DFT results

compound & system & functional & remark & lower limit of log10 of the uptake-rate ratio Co(0001)/SiO$_2$ at 250 °C & lower limit of log10 of the uptake-rate ratio Co(0001)/SiO$_2$ at 350 °C & upper end of the range of log10(rate on Co(0001) / rate on SiO$_2$) for uptake at 250 °C & upper end of the range of log10(rate on Co(0001) / rate on SiO$_2$) for uptake at 350 °C \\
\hline
bare Co(0001) versus amorphous SiO2 with 4.1 OH per nm² & initial uptake of tricarbonyl(trimethylenemethane)ruthenium after the inhibitor ethanol (100 Pa; a full layer wherever it stays), precursor at 10 Pa & transition-state theory on r²SCAN+rVV10 (no better than guessing on published processes) & this method missed its lab check on sticking probabilities; first steps on ideal surfaces, not a film's selectivity; one patch of a glass that a learned potential made; the limits are for a further step that takes 1 s or no time; the reference surface relaxed to a lower form; the slab has a lower form; this approach missed its lab check on selectivity; uptake on Co(0001) is rough & -7.0 & -5.8 & -5.5 & -2.5 \\